{"compound": "Sn4Ge7Si", "space_group": "P3m1", "system": "-0.8% biaxial strain in the (0001) plane", "method": "DFT (LDA)", "lattice constant a [Å]": 4.100, "lattice constant c [Å]": 20.76, "density [g/cm³]": 5.557, "mean distance to the nearest neighbour [Å]": 2.511, "shortest distance from Sn to its first shell of neighbours [Å]": 2.557, "longest distance from Sn to its first shell of neighbours [Å]": 2.700}
{"compound": "MgHg3Zn4S8", "space_group": "Pm", "system": "+0.75% uniaxial strain along [100]", "method": "DFT-PBEsol", "lattice constant a [Å]": 6.891, "lattice constant b [Å]": 3.920, "lattice constant c [Å]": 12.97, "density [g/cm³]": 5.421, "mean distance to the nearest neighbour [Å]": 2.379, "shortest distance from Zn to its first shell of neighbours [Å]": 2.308}
{"compound": "ordered Hf0.5Zr0.5NbO4", "space_group": "Pmm2, no. 25", "system": "(001) in-plane biaxial strain of +0.75%", "method": "DFT-PBE", "lattice constant a [Å]": 3.605, "lattice constant b [Å]": 3.615, "lattice constant c [Å]": 10.32, "density [g/cm³]": 7.204, "mean distance to the nearest neighbour [Å]": 2.059, "shortest distance from Nb to its first shell of neighbours [Å]": 2.044}
{"compound": "ZnGeN2", "space_group": "P3m1, no. 156", "method": "DFT-PBE", "lattice constant a [Å]": 3.211, "lattice constant c [Å]": 5.353, "density [g/cm³]": 5.769, "mean distance to the nearest neighbour [Å]": 1.892, "shortest distance from Ge to its first shell of neighbours [Å]": 1.795, "longest distance from Ge to its first shell of neighbours [Å]": 1.994}
{"compound": "ordered MnSe0.5Te0.5", "space_group": "Cm, no. 8", "system": "(010) in-plane biaxial strain of +2%", "method": "DFT-PBEsol", "lattice constant a [Å]": 7.290, "lattice constant b [Å]": 4.135, "lattice constant c [Å]": 7.200, "density [g/cm³]": 5.065, "mean distance to the nearest neighbour [Å]": 2.516, "shortest distance from Te to its first shell of neighbours [Å]": 2.653}
{"compound": "ordered TiGaSn0.5Ge0.5", "space_group": "P4mm, no. 99", "method": "DFT-PBEsol", "lattice constant a [Å]": 4.035, "lattice constant c [Å]": 6.483, "density [g/cm³]": 6.711, "mean distance to the nearest neighbour [Å]": 2.648, "shortest distance from Sn to its first shell of neighbours [Å]": 2.603, "longest distance from Sn to its first shell of neighbours [Å]": 2.871}
{"compound": "ZnSiO3", "space_group": "Ibam, no. 72", "expt.": "ZnSiO3 (amorphous): density = 3.86 g/cm³ (glass)", "method": "DFT-PBE", "lattice constant a [Å]": 9.455, "lattice constant b [Å]": 11.01, "lattice constant c [Å]": 5.533, "density [g/cm³]": 3.264, "mean distance to the nearest neighbour [Å]": 1.700}
{"compound": "NbMoN2", "space_group": "P-3m1, no. 164", "system": "uniaxially strained by -2% along [0001]", "method": "DFT-PBE", "lattice constant a [Å]": 2.906, "lattice constant c [Å]": 5.639, "density [g/cm³]": 8.732, "mean distance to the nearest neighbour [Å]": 2.184, "shortest distance from Nb to its first shell of neighbours [Å]": 2.206, "longest distance from Nb to its first shell of neighbours [Å]": 2.206}
{"compound": "PtFeCo3Ni3", "space_group": "P4mm, no. 99", "system": "(001) in-plane biaxial strain of -1%", "method": "DFT-PBE", "lattice constant a [Å]": 3.558, "lattice constant c [Å]": 7.309, "density [g/cm³]": 10.83, "mean distance to the nearest neighbour [Å]": 2.507, "shortest distance from Ni to its first shell of neighbours [Å]": 2.498, "longest distance from Ni to its first shell of neighbours [Å]": 2.618}
{"compound": "Co2MoVP4", "space_group": "P-6m2, no. 187", "method": "DFT (LDA)", "lattice constant a [Å]": 3.234, "lattice constant c [Å]": 10.91, "density [g/cm³]": 6.529, "mean distance to the nearest neighbour [Å]": 2.264, "shortest distance from Mo to its first shell of neighbours [Å]": 2.446, "longest distance from Mo to its first shell of neighbours [Å]": 2.746}
{"compound": "Bi2RuVO6", "space_group": "P4/mmm, no. 123", "system": "at 4 GPa", "method": "DFT-PBEsol", "lattice constant a [Å]": 5.411, "lattice constant c [Å]": 3.950, "density [g/cm³]": 9.561, "mean distance to the nearest neighbour [Å]": 2.069, "shortest distance from Bi to its first shell of neighbours [Å]": 2.705, "longest distance from Bi to its first shell of neighbours [Å]": 2.750}
{"compound": "SnGeSiO6", "space_group": "Cc, no. 9", "method": "DFT-r2SCAN", "lattice constant a [Å]": 9.826, "lattice constant b [Å]": 9.030, "lattice constant c [Å]": 5.450, "density [g/cm³]": 4.592, "mean distance to the nearest neighbour [Å]": 1.717, "β of the conventional cell [°]": 109.4}